compound & symmetry & system & method & remark & result \\
\hline
the aqueous cleavage of the In-O bond of In(OH)2(H2O)-OZn(OH)(H2O)2 (a cluster model of an oxide of In, Ga, Zn or Sn, such as IGZO or ITO) by HF with H3O⁺ & - & 3 further explicit waters, etchant at 1 mol/L, its parts already together, an alternative to the lowest path found, a path on which the metal first binds the new group & LC-ωPBE-D3(BJ)/SMD//B3LYP-D4 & this method missed its lab check; the metal has fewer neighbors than in many solids, so may react far more easily than its film; the metal may hold too few waters; ωB97M-V's barriers on metals are below measured ones; forms with a further bridge, which can be much lower, were left out & activation free energy at 25 °C (largest rise from the reactants or any earlier minimum) 41.7 kJ mol⁻¹ \\
(101) surface of α-cristobalite SiO$_2$ bearing 2.4 trimethylsiloxy and 2.4 OH groups per square nanometer & - & C atom (in a molecule with no bond to the surface; bonded to 3 H and C) of intact adsorbed EtCOOH, surface concentration Γ = 0.61 nm⁻² & r2SCAN ΔSCF on r2SCAN+rVV10 geometries & not checked against measurements; one of several forms of this termination; at best metastable, as a reacted form is lower & C 1s BE shift relative to the free EtCOOH molecule (C bonded to 3 H and C) -0.92 eV; initial-state part of the C 1s shift (relative to C bonded to 3 H and C in gaseous EtCOOH) -0.03 eV; final-state (screening) part of the C 1s shift (relative to C bonded to 3 H and C in gaseous EtCOOH) -0.89 eV \\
adsorbate-free rutile-type GeO$_2$(110) & - & ordered monolayer of the carboxylic acid C11H5F17O2 (R-COOH → RCOO* + H*, R = 1H,1H,2H,2H-perfluorodecyl, H* on a surface anion), 3.74 molecules/nm², 2 per cell & BEEF-vdW on rev-vdW-DF2 geometries & this kind of calculation missed its lab check; sensitive to the slab's thickness; such changes were mostly too negative & ΔΦ (vacuum level shift, no band bending) -0.37 eV \\
gaseous Cu(OEt) & - & name: ethoxocopper & G0W0@ωB97X-D3(BJ)//ωB97X-D3(BJ) & not checked against measurements & BE of occupied level 1 (levels counted from the highest, degeneracies grouped) 8.5 eV; BE of occupied level 2 (levels counted from the highest, degeneracies grouped) 8.7 eV; BE of occupied level 3 (levels counted from the highest, degeneracies grouped) 10.1 eV; BE of occupied level 4 (levels counted from the highest, degeneracies grouped) 10.6 eV; BE of occupied level 5 (levels counted from the highest, degeneracies grouped) 10.9 eV; BE of occupied level 6 (levels counted from the highest, degeneracies grouped) 12.7 eV \\
ordered Hf$_{0.5}$Zr$_{0.5}$O$_2$ & Pc, #7 & complex of a substitutional aluminum impurity at the hafnium site and a substitutional gallium impurity at the hafnium site, polar orthorhombic, layer-by-layer Hf/Zr ordering on (001), defect charge -1, total spin 1/2, defect point group ≈ C1 & r2SCAN on HSE06 geometries & this charge is never the stable one & net unpaired spin on all aluminum atoms combined -0.01 electrons; net unpaired spin on all gallium atoms combined 0.00 electrons; net unpaired spin on all hafnium atoms combined 0.00 electrons; net unpaired spin on all oxygen atoms combined 1.02 electrons; net unpaired spin on all zirconium atoms combined -0.01 electrons \\
otherwise bare GaAs(110) & - & reaction PHC(CH3)3* → PH* + H* + CH2C(CH3)2(g) (β-hydride elimination; the group's β H atom goes to a surface As atom that is three or more bonds from its site) at two bonded surface atoms (Ga-PHC(CH3)3 and As-H), 1.35 nm² supercell & transition-state theory on r2SCAN+rVV10 & not checked against measurements; a higher saddle may lie on the way & log10(k/s⁻¹) at 400 °C -4.6; log10(k/s⁻¹) at 550 °C -1.3; log10(k/s⁻¹) at 700 °C 1.0 \\
AlAs(110) surface without adsorbates & - & neutral N atom on As's site, 1.36 nm² supercell & RPBE//r2SCAN+rVV10 & r2SCAN+rVV10 missed its lab check & surface segregation energy referenced to layer 6, negative if favored -0.36 eV; energy change on moving the atom from the sixth layer to the second layer -0.37 eV; segregation energy from the sixth atomic layer to the third atomic layer, negative if favourable 0.11 eV; segregation energy from the sixth to the fourth atomic layer, negative if favourable -0.05 eV \\
polar orthorhombic (Pca21) HfO2 with Se on 3.12% of the anion sites & - & stress-free, Hf32O62Se2 cell, lowest unconstrained path found for polarization reversal in 32 formula units & HSE06 on r2SCAN+rVV10 geometries & - & calculated VBM–CBM gap (at the transition state) 3.53 eV \\
unmodified HfO$_2$(001) in the monoclinic phase & - & ordered monolayer of the sulfonic acid C10H5F17O3S (R-SO3H → RSO3* + H*, R = 1H,1H,2H,2H-perfluorodecyl, H* on a surface anion), 1.9 molecules/nm², 1 per cell & BEEF-vdW on rev-vdW-DF2 geometries & this kind of calculation missed its lab check; such changes were mostly too negative; the surface may rebuild to a lower form; includes a rearrangement of the surface & ΔΦ (vacuum level shift, no band bending) -0.25 eV \\
W(001)/o-Hf$_{0.5}$Zr$_{0.5}$O$_2$/W(001) capacitor with an excess of 6.0 O/nm² & - & O atom (bonded to 1 Si at 1.70 Å, 2 Hf at 2.19 to 2.28 Å and 1 Zr at 2.33 Å; bonded to the added Si; 4.4 Å into the orthorhombic Hf0.5Zr0.5O2 from the electrode's outer plane that the polarization points towards) at Si on Zr's site (3.5 Å into the orthorhombic Hf0.5Zr0.5O2 from the electrode's outer plane that the polarization points towards) in a stack & LAK ΔSCF on r2SCAN geometries & atoms' shifts narrowly missed their lab check; one small model of the interface; the stack has a lower, rebuilt form; atoms move off their sites; the oxide's binding energies are probably too high & Fermi-level-referenced O 1s binding energy (calibrated with one measured line) 532.54 eV \\
F diffusion along the coincidence interface of Rh(111) with bcc Ta(110) & - & 6:5 surface cells in registry, relative rotation 19.5°, tantalum strained by -0.4% and -2.4% & r2SCAN & this method missed its lab check; an idealized interface; metastable, as the host can rebuild around the defect & F_Rh–V_Rh pair migration barrier along [1$\bar{2}$1] 1.46 eV \\
Si(OH)$_3$-NHSiH$_3$ + H2O reaction in aqueous solution (Si–N cleavage, silicon nitride cluster model) & - & no extra explicit waters, [etchant] = 1 mol/L, direct path with no adduct formed & ωB97M-V/SMD//B3LYP-D4 & this method missed its lab check; the change with temperature is unreliable; ωB97M-V's Si-N barriers are far below those from measured etch rates & activation free energy at 80 °C (largest rise from the reactants or any earlier minimum) 128.2 kJ mol⁻¹; log10(k$_{Eyring}$/s⁻¹) per bond at 80 °C in pure water -6.1; activation free energy at 160 °C (largest rise from the reactants or any earlier minimum) 135.1 kJ mol⁻¹; log10(k$_{Eyring}$/s⁻¹) per bond at 160 °C in pure water -3.3 \\
interstitial Li in amorphous Ni$_{50}$Ta$_{50}$ & - & relaxed from the largest voids, site-averaged & r2SCAN & not checked against measurements; a learned potential made the glass & dissolution energy relative to bulk Li 1.20 eV; insertion energy at the transition state of the easiest hop, with respect to bulk Li 2.35 eV \\
clean Au(111) & - & ordered monolayer of the alkyne C14H26 (R-C≡CH → RCC* + ½ H2, R = dodecyl), 4.58 molecules/nm², 1 per cell & optB88-vdW on rev-vdW-DF2 geometries & not checked against measurements; noisy by about 0.05 eV; without the herringbone reconstruction & WF of the uncoated surface 5.46 eV \\
Cu$_2$O bulk phase & Pn-3m & etch reaction 1/2 Cu2O(s) + HCl(g) + CO(g) → CuCl(CO)(g) + 0.5 H2O(g) & RPBE//r2SCAN+rVV10 & only r2SCAN+rVV10 has a lab check's verdict & total reaction energy per atom removed -1.04 eV \\
a 2-atom Ti cluster on θ-TaN(0001), with a full layer of NH in the places of the next N & - & lowest form found, including any reaction with the surface & PBEsol & the same calculation in r2SCAN+rVV10 missed its lab check; it reacts with the surface, and a lower structure may well be missing; an idealized termination & binding energy per atom relative to isolated adatoms (positive = bound) 0.15 eV; formation energy per atom with respect to bulk metal -1.47 eV \\
hydroxylated wurtzite ZnO(0001) (5.6 bridging OH/nm²) & - & Cl atom (bonded to Zn of the surface; accepting an H bond from O) of reacted SiHCl3 (split into Cl2HSi (on O) and Cl (on Zn)), surface concentration Γ = 0.92 nm⁻² & PBEsol ΔSCF on r2SCAN+rVV10 geometries & its lab check passed, but had no case like this; the slab has an unscreened polarization field; the slab's own field lowers the top's lines by roughly 0.2 eV against the substrate's; other products may be lower & E$_B$(Cl 2p3/2) (adsorbate-free surface E$_{vac}$ = 0, calibrated to one experimental line) 201.32 eV \\
reaction WOF$_4$* → WF$_4$* + O* on Si-terminated tetragonal WSi$_2$(112) precovered with 3.2 N(CH$_3$)$_2$ per nm² & - & supercell area of 1.24 nm² & RPBE//rev-vdW-DF2 & the barrier may be too high, as the path starts above the reactants' lowest state; the surface itself rearranges; a lower path, on which other bonds change too, may exist; only an estimate, as no saddle converged; the clean surface's value is doubtful; further bonds break past the saddle & ΔE$_{TS}$ relative to the clean surface (gas-phase reference for both) 0.15 eV \\
clean amorphous Al$_2$O$_3$ surface & - & one impact of a neutral 35 eV Ar atom, incident along the normal, aimed at a point 0.1 Å from the highest Al atom, on a line that passes 0.10 Å from Al 0.5 Å below the top and 1.69 Å from O at the top, slab at 0 K, at the moment of the greatest force on the projectile & PBEsol on r2SCAN geometries & not checked against measurements; one trajectory, not a mean; a learned potential made the glass & potential energy relative to the slab at rest and the projectile at infinity 17.16 eV \\
hexagonal La$_2$O$_3$ & - & complex of a substitutional nitrogen impurity at the oxygen site and a substitutional nitrogen impurity at the oxygen site, charge -1, spin 1/2, on the O site with 6 La at a mean 2.73 Å and the O site with 4 La at a mean 2.39 Å, about Cs symmetry, nucleus: La with 2 N at 2.34 to 2.78 Å and 5 O at 2.37 to 2.83 Å, 2.78 Å from the atom with the most spin, mean of 2 alike & r2SCAN on HSE06 geometries & this charge is never the stable one & spin density integrated over the atom's Voronoi cell 0.007 electrons \\
reaction Al(C2H5)3* → Al(C2H5)2* + C2H5* on Al/Sc-terminated Al3Sc(111) precovered with 2.5 Me-amd per nm² & - & 2.03 nm² cell, Me-amd: N,N'-dimethylacetamidinate & RPBE//rev-vdW-DF2 & the layer rearranges into a higher form than its reference, and a lower one may exist & apparent activation barrier, referenced to the gas-phase reactant 1.66 eV \\
Fe & Im$\bar{3}$m, #229 & pure shear stress on the (110) plane in the [001] direction & PBEsol & - & stiffness of the softest long-wavelength acoustic mode at a shear strain of 14% 38.8 GPa; stiffness of the softest long-wavelength acoustic mode at a shear strain of 21% 8.4 GPa \\
bond scission in SiF$_2$I* yielding SiF$_2$* + I* on Si-terminated HfSi(210) (axes chosen so that b < c < a) & - & - & optB88-vdW//rev-vdW-DF2 & not checked against measurements & ΔE$_{rxn}$ (species adsorbed separately) 0.02 eV \\
H-passivated 4H-SiC(0001) & - & reaction SiH4(g) + H* → SiH3* + H2(g) (exchange with a surface group; the molecule's Si atom gives one of its own H atoms to the leaving group, and takes the surface's) at a surface Si atom, 0.98 nm² supercell & r2SCAN+rVV10 & not checked against measurements; the path's product lies well above the lowest & E$_{rxn}$ (separated products vs. separated reactants) 1.84 eV; reaction energy from separated reactants to adsorbed products, before desorption 1.81 eV; ΔE$_{des}$ of the gaseous product 0.03 eV \\